Computed values

r2SCAN+rVV10 gives In<sub>2</sub>TeCl (Pmmn, No. 59) a colour parameter L* of 68, a CIELAB a* (+ red, − green) of -1, a CIELAB yellow-blue coordinate b* of 3 and a C* value in CIELAB color space of 4. DFT (r2SCAN) predicts that HoNiGa<sub>2</sub> (Cmcm, No. 63) has a colour parameter L* of 78, a CIELAB a* (+ red, − green) of 4, a CIELAB yellow-blue coordinate b* of 7 and a C* value in CIELAB color space of 8. DFT (r2SCAN) gives SrLa<sub>2</sub>In<sub>3</sub> (P4/mmm, No. 123) a colour parameter L* of 83, a CIELAB a* (+ red, − green) of -2, a CIELAB yellow-blue coordinate b* of 3 and a C* value in CIELAB color space of 4. DFT (r2SCAN) predicts that MgZrPt2Zn2 (P-3m1) has a colour parameter L* of 79, a CIELAB a* (+ red, − green) of 4, a CIELAB yellow-blue coordinate b* of 3 and a C* value in CIELAB color space of 5. DFT (r2SCAN) predicts that Pd2Sb (Cmc21) has a colour parameter L* of 80, a CIELAB a* (+ red, − green) of 2, a CIELAB yellow-blue coordinate b* of 4 and a C* value in CIELAB color space of 5. DFT (r2SCAN) gives LaNi<sub>3</sub>PdB (P6/mmm, No. 191) a colour parameter L* of 80, a CIELAB a* (+ red, − green) of -5, a CIELAB yellow-blue coordinate b* of 3 and a C* value in CIELAB color space of 6. DFT (r2SCAN) gives Ni<sub>3</sub>Bi<sub>4</sub> (C2/m, No. 12) a colour parameter L* of 82, a CIELAB a* (+ red, − green) of 2, a CIELAB yellow-blue coordinate b* of 3 and a C* value in CIELAB color space of 4. DFT (r2SCAN) predicts that Ta<sub>3</sub>Al<sub>3</sub>B (Fd-3m, No. 227) has a colour parameter L* of 77, a CIELAB a* (+ red, − green) of 1, a CIELAB yellow-blue coordinate b* of 4 and a C* value in CIELAB color space of 5. DFT (r2SCAN) gives CaMg3Zn8 (R3m) a colour parameter L* of 90, a CIELAB a* (+ red, − green) of 0.00, a CIELAB yellow-blue coordinate b* of -3 and a C* value in CIELAB color space of 3. DFT (r2SCAN) predicts that Ca2Zn2Sn (Cmmm) has a colour parameter L* of 80, a CIELAB a* (+ red, − green) of 6, a CIELAB yellow-blue coordinate b* of 17 and a C* value in CIELAB color space of 18. DFT (r2SCAN) predicts that YAsS (I4/mmm, No. 139) has a colour parameter L* of 71, a CIELAB a* (+ red, − green) of 13, a CIELAB yellow-blue coordinate b* of 22 and a C* value in CIELAB color space of 26. DFT (r2SCAN) predicts that SrAu<sub>3</sub>Sn<sub>3</sub> (Pmmn, No. 59) has a colour parameter L* of 84, a CIELAB a* (+ red, − green) of 2, a CIELAB yellow-blue coordinate b* of -2 and a C* value in CIELAB color space of 3.